Computed values

| Formula | Case | Functional | Remark | Number of broken back bonds per cell |
|---|---|---|---|---|
| rhodium (111) surface, bare before adsorption, with 16.1 × 10¹⁴ N atoms/cm² adsorbed | 0.75 nm² supercell | r²SCAN+rVV10 | a rebuilt layer, which a real surface needn't reach; r2SCAN+rVV10's magnetism here may be an artefact | 18 |
| aluminum (100) surface, bare before adsorption, with 9.4 × 10¹⁴ Br atoms/cm² adsorbed | 1.27 nm² supercell | r²SCAN+rVV10 | a rebuilt layer, which a real surface needn't reach | 27 |
| ruthenium (10$\bar{1}$0) surface, bare before adsorption, with 8.7 × 10¹⁴ I atoms/cm² adsorbed | 0.92 nm² supercell | r²SCAN+rVV10 | its electronic state is in doubt; r2SCAN+rVV10's magnetism here may be an artefact | 0 |
| initially bare GaAs(110), after adsorbing 11.8 Br per nm² | 1.35 nm² cell | r²SCAN+rVV10 | a rebuilt layer, which a real surface needn't reach | 13 |
| diamond(100)-(2×1), with one H on each dimer atom, after replacing 1.0 H per nm² by Br | 1.01 nm² supercell | r²SCAN+rVV10 | - | 0 |
| 4H-SiC(0001), with one H on each top Si atom, after adsorbing 12.2 H per nm² | 0.98 nm² cell | r²SCAN+rVV10 | a rebuilt layer, which a real surface needn't reach; on the hexagonally stacked one of this polytype's two terraces | 12 |
| structurally rearranged OH-functionalized amorphous Ta$_{2}$O$_{5}$ that has adsorbed 3.1 HCl molecules per square nanometer | 1.27 nm² supercell | r²SCAN+rVV10 | one patch of a glass that a learned potential made; the starting surface has a lower form | 0 |
| tungsten (110) surface, bare before adsorption, with 14.2 × 10¹⁴ Br atoms/cm² adsorbed | 0.85 nm² supercell | r²SCAN+rVV10 | a rebuilt layer, which a real surface needn't reach | 6 |
| initially bare monoclinic WO3(001), after replacing 0.9 O per nm² by 2 Br each | 1.08 nm² cell | r²SCAN+rVV10 | - | 0 |
| α-quartz SiO2(10-10) with 7.6 vicinal silanols per nm², after adsorbing 0.8 HCl per nm² | 1.31 nm² supercell | r²SCAN+rVV10 | - | 0 |
| tantalum (110) surface, bare before adsorption, with 13.0 × 10¹⁴ Cl atoms/cm² adsorbed | 0.92 nm² supercell | r²SCAN+rVV10 | - | 0 |
| initially bare tetragonal SrTiO3(001), TiO2-ended, after replacing 5.0 O per nm² by 2 Cl each | 1.21 nm² cell | r²SCAN+rVV10 | a rebuilt layer, which a real surface needn't reach | 7 |
| fluorinated bixbyite Y2O3(111), with 3.1 bridging F per nm², after adsorbing 4.1 HF per nm² | 1.94 nm² cell | r²SCAN+rVV10 | a rebuilt layer, which a real surface needn't reach | 2 |
| F-covered HfN(100) at a coverage of 7.4 F atoms/nm², starting from the clean surface | 0.81 nm² supercell | r²SCAN+rVV10 | r2SCAN+rVV10's magnetism here may be an artefact | 0 |
| initially bare Pd(111), after adsorbing 11.4 Br per nm² | 0.79 nm² cell | r²SCAN+rVV10 | a rebuilt layer, which a real surface needn't reach; its electronic state is in doubt; r2SCAN+rVV10's magnetism here may be an artefact | 16 |